r²SCAN ΔSCF predicts that the F_O-F_O associate in sinoite (Si2N2O) (charge 0, atom: F with 1 Si at 1.75 Å, part of the defect) (remark: such values missed their lab check, which had only other elements) has a core-level F 1s binding-energy shift (relative to F on O's site at charge +1) of -5.08 eV, an initial-state part of the F 1s shift (relative to F on O's site at charge +1) of -4.70 eV and a final-state (screening) part of the F 1s shift (relative to F on O's site at charge +1) of -0.38 eV. PBEsol ΔSCF on r²SCAN+rVV10 geometries gives an F atom (bonded to W; F-W 1.88 Å) of intact adsorbed WF6 on bare Ru(0001) slab (coverage 0.99 per nm²) (remark: not checked against measurements) a core-level F 1s binding-energy shift (relative to F bonded to W in gaseous WF6, after adding the adsorbate-free surface's work function) of -4.71 eV. PBEsol ΔSCF on r²SCAN+rVV10 geometries predicts that an F atom (bonded to In of the surface; F-surface In 2.09 Å) of reacted ClF3 (split into ClF2O (with O from the slab, on In) and F (on In)) on a-InGaZnO4 (6.9 OH/nm²) (coverage 0.86 per nm²) (remark: not checked against measurements; one small patch, and a learned potential made the glass; the surface is metastable, as it has a lower form; other products may be lower) has a core-level F 1s binding-energy shift (relative to F bonded to Cl in gaseous ClF3, the mean over its unlike such atoms) of -5.41 eV. r²SCAN ΔSCF on r²SCAN+rVV10 geometries predicts that an F atom (bonded to Hf, and to Al of the surface) of intact adsorbed HfF4 on a-Al2O3 (7.2 OH/nm²) (coverage 0.90 per nm²) (remark: not checked against measurements; one small patch, and a learned potential made the glass; the surface is metastable, as it has a lower form; a bond of the surface opens) has a core-level F 1s binding-energy shift (relative to F bonded to Hf in gaseous HfF4) of -2.34 eV, an initial-state part of the F 1s shift (relative to F bonded to Hf in gaseous HfF4) of -1.52 eV and a final-state (screening) part of the F 1s shift (relative to F bonded to Hf in gaseous HfF4) of -0.82 eV. r²SCAN ΔSCF on r²SCAN+rVV10 geometries gives an F atom (in C2F3O2; bonded to C; one of 3 alike) of reacted CF3COOH (split into C2F3O2 (on Si) and H (on O)) on dehydrated amorphous SiO2 surface exposing strained silicon atoms and bearing 1.4 free OH groups per square nanometer (coverage 0.69 per nm²) (remark: not checked against measurements; one small patch, and a learned potential made the glass; the surface is metastable, as it has a lower form; other products may be lower) a core-level F 1s binding-energy shift (relative to F bonded to C in gaseous CF3COOH) of -0.40 eV, an initial-state part of the F 1s shift (relative to F bonded to C in gaseous CF3COOH) of 0.16 eV and a final-state (screening) part of the F 1s shift (relative to F bonded to C in gaseous CF3COOH) of -0.56 eV. RPBE ΔSCF on r²SCAN+rVV10 geometries gives an F atom (bonded to Al and Ru of the surface; one of 2 alike) of reacted CF3 (split into CF (on Ru) and 2 × F (on Al and Ru)) on bare RuAl(110) (coverage 1.00 per nm²) (remark: not checked against measurements; other products may be lower) a core-level F 1s binding-energy shift (relative to F bonded to H in gaseous HF, after adding the adsorbate-free surface's work function) of -5.51 eV. r²SCAN ΔSCF on r²SCAN+rVV10 geometries gives an F atom (bonded to Mo, and to Mo of the surface; F-Mo 1.96 Å, F-surface Mo 2.23 Å; one of 2 alike) of intact adsorbed MoF6 on bare Mo(110) slab (coverage 0.89 per nm²) (remark: not checked against measurements; at best metastable, as a reacted form is lower) a core-level F 1s binding-energy shift (relative to F bonded to Mo in gaseous MoF6, after adding the adsorbate-free surface's work function) of -3.55 eV, an initial-state part of the F 1s shift (relative to F bonded to Mo in gaseous MoF6, after adding the adsorbate-free surface's work function) of -0.94 eV and a final-state (screening) part of the F 1s shift (relative to F bonded to Mo in gaseous MoF6, after adding the adsorbate-free surface's work function) of -2.61 eV. HSE06 ΔSCF on r²SCAN geometries gives the In_Hf-F_O associate in baddeleyite-type HfO2 (charge 0, on the O site with 3 Hf at 2.04 to 2.14 Å, atom: F with 2 Hf at 2.13 to 2.15 Å, 1 In at 2.37 Å and 4 O at 2.56 to 2.70 Å, part of the defect) (remark: such values missed their lab check, which had only other elements) a core-level F 1s binding-energy shift (relative to F on O's site at charge +1) of -0.59 eV. PBEsol ΔSCF on r²SCAN+rVV10 geometries gives an F atom (bonded to Si of the surface) of reacted BF3 (split into CH3BF2 (with CH3 from the slab, with no bond to the surface) and F (on Si)) on CH3/Si(111) (1 ML, atop) (coverage 0.87 per nm²) (remark: not checked against measurements; other products may be lower) a core-level F 1s binding-energy shift (relative to F bonded to B in gaseous BF3) of -5.24 eV. RPBE ΔSCF on r²SCAN+rVV10 geometries predicts that an F atom (in F3S; bonded to S; one of 3 alike) of reacted SF6 (split into F3S (on Ni) and 3 × F (on Si)) on clean (010) face of orthorhombic NiSi (Pnma, shortest axis b) (coverage 0.89 per nm²) (remark: not checked against measurements; the thin slab distorts; the surface is metastable, as it has a lower form; other products may be lower) has a core-level F 1s binding-energy shift (relative to F bonded to S in gaseous SF6, after adding the adsorbate-free surface's work function) of -3.70 eV. HSE06 ΔSCF on r²SCAN geometries predicts that F on N's site next to O on N's site in wurtzite GaN (P63mc) (charge +1, atom: F with 3 Ga at 1.91 to 2.43 Å, part of the defect) (remark: such values missed their lab check, which had only other elements) has a core-level F 1s binding-energy shift (relative to F on N's site at charge +2) of -1.35 eV. r²SCAN ΔSCF on r²SCAN+rVV10 geometries predicts that an F atom (bonded to W of the surface; one of 2 alike) of reacted SF6 (split into FS (on W) and 5 × F (on W)) on bare W(110) slab (coverage 0.88 per nm²) (remark: not checked against measurements; other products may be lower) has a core-level F 1s binding-energy shift (relative to F bonded to S in gaseous SF6, after adding the adsorbate-free surface's work function) of -6.47 eV, an initial-state part of the F 1s shift (relative to F bonded to S in gaseous SF6, after adding the adsorbate-free surface's work function) of -2.18 eV and a final-state (screening) part of the F 1s shift (relative to F bonded to S in gaseous SF6, after adding the adsorbate-free surface's work function) of -4.29 eV. PBEsol ΔSCF on r²SCAN+rVV10 geometries gives an F atom (bonded to Hf, and to Ti of the surface; one of 4 alike) of intact adsorbed HfF4 on bare TiN(100) surface (coverage 0.86 per nm²) (remark: not checked against measurements) a core-level F 1s binding-energy shift (relative to F bonded to Hf in gaseous HfF4, after adding the adsorbate-free surface's work function) of -3.96 eV. r²SCAN ΔSCF predicts that the Vac_O-F_O associate in monoclinic Ga2O3 (charge +1, on the O site with 3 Ga at 1.84 to 1.94 Å, atom: F with 3 Ga at 2.05 to 2.12 Å and 1 O at 2.62 Å, part of the defect) (remark: such values missed their lab check, which had only other elements) has a core-level F 1s binding-energy shift (relative to F on O's site at charge +1) of -0.56 eV, an initial-state part of the F 1s shift (relative to F on O's site at charge +1) of -0.41 eV and a final-state (screening) part of the F 1s shift (relative to F on O's site at charge +1) of -0.15 eV. PBEsol ΔSCF on r²SCAN+rVV10 geometries gives an F atom (in F5Mo; bonded to Mo; 4.0 Å above the adsorbate-free surface's top heavy atom) of reacted MoF6 (split into F5H2MoN (with NH2 from the slab, with no bond to the surface) and F (on Si)) on β-Si3N4(0001) with 6.0 NH2 and 6.0 NH per nm² (coverage 0.67 per nm²) (remark: not checked against measurements; other products may be lower; less sure, as electrons probably drifted into a level that the hole pulls down; a charge-transfer final state, so the main line may lie higher) a core-level F 1s binding-energy shift (relative to F bonded to Mo in gaseous MoF6) of -4.74 eV. r²SCAN ΔSCF on r²SCAN+rVV10 geometries gives an F atom (in F4W; bonded to W, and to Al of the surface; one of 2 alike) of reacted WF6 (split into F4W (on Al and N) and 2 × F (on Al)) on bare AlN(10-10) surface (coverage 1.08 per nm²) (remark: not checked against measurements; other products may be lower) a core-level F 1s binding-energy shift (relative to F bonded to W in gaseous WF6) of -2.76 eV, an initial-state part of the F 1s shift (relative to F bonded to W in gaseous WF6) of -1.85 eV and a final-state (screening) part of the F 1s shift (relative to F bonded to W in gaseous WF6) of -0.91 eV. PBEsol ΔSCF on r²SCAN geometries predicts that the O_i-F_i associate in diamond-cubic Ge (at the measured lattice, charge -1, atom: F with 4 Ge at 2.13 to 2.72 Å and 1 O at 2.63 Å, part of the defect) (remark: such values missed their lab check, which had only other elements; one k-point can split like atoms by about 0.3 eV) has a core-level F 1s binding-energy shift (relative to interstitial F at charge -1) of 0.28 eV. PBEsol ΔSCF on r²SCAN+rVV10 geometries gives an F atom (in F5Mo; bonded to Mo, and to Ti of the surface; F-Mo 2.21 Å, F-surface Ti 1.92 Å) of reacted MoF6 (split into F5MoO (with O from the slab, on Ti) and F (on Ti)) on hydroxylated anatase TiO2(001), with 4.7 terminal OH per nm² (coverage 0.78 per nm²) (remark: not checked against measurements; the real surface's full reconstruction is left out; other products may be lower) a core-level F 1s binding-energy shift (relative to F bonded to Mo in gaseous MoF6) of -2.44 eV. r²SCAN ΔSCF on r²SCAN+rVV10 geometries gives an F atom (bonded to 2 Rh of the surface) of reacted ClF3 (split into Cl (on Rh) and 3 × F (on Rh)) on bare Rh(111) (coverage 1.01 per nm²) (remark: not checked against measurements; other products may be lower) a core-level F 1s binding-energy shift (relative to F bonded to Cl in gaseous ClF3, the mean over its unlike such atoms, after adding the adsorbate-free surface's work function) of -5.58 eV, an initial-state part of the F 1s shift (relative to F bonded to Cl in gaseous ClF3, the mean over its unlike such atoms, after adding the adsorbate-free surface's work function) of -1.94 eV and a final-state (screening) part of the F 1s shift (relative to F bonded to Cl in gaseous ClF3, the mean over its unlike such atoms, after adding the adsorbate-free surface's work function) of -3.64 eV. HSE06 ΔSCF on r²SCAN geometries gives the Vac_O-F_O associate in ordered Hf0.5Zr0.5O2 (Pc) (polar orthorhombic phase, Hf and Zr in alternate (001) planes, charge +1, on the O site with 2 Hf at 2.12 to 2.24 Å and 2 Zr at 2.15 to 2.26 Å and the O site with 2 Hf at 2.04 to 2.13 Å and 1 Zr at 2.17 Å, atom: F with 2 Hf at 2.15 to 2.28 Å, 1 Zr at 2.31 Å and 5 O at 2.49 to 2.71 Å, part of the defect) (remark: such values missed their lab check, which had only other elements) a core-level F 1s binding-energy shift (relative to F on O's site at charge +1) of -0.07 eV. RPBE ΔSCF on r²SCAN+rVV10 geometries gives an F atom (in CF2; bonded to C; one of 2 alike) of reacted CF4 (split into CF2 (on Ta) and 2 × F (on Ta)) on bare cubic TaN(100), distorted (coverage 0.65 per nm²) (remark: not checked against measurements; the thin slab distorts; the surface is metastable, as it has a lower form; the slab is probably too thin, so it may be 0.4 eV off; other products may be lower) a core-level F 1s binding-energy shift (relative to F bonded to C in gaseous CF4, after adding the adsorbate-free surface's work function) of -5.24 eV. RPBE ΔSCF on r²SCAN+rVV10 geometries gives an F atom (bonded to Ir of the surface; one of 2 alike) of reacted XeF2 (split into Xe (on Ir) and 2 × F (on Ir)) on 0.25 ML O(fcc)/Ir(111)-(2×2) (coverage 0.98 per nm²) (remark: not checked against measurements; other products may be lower) a core-level F 1s binding-energy shift (relative to F bonded to Xe in gaseous XeF2, after adding the adsorbate-free surface's work function) of -3.85 eV.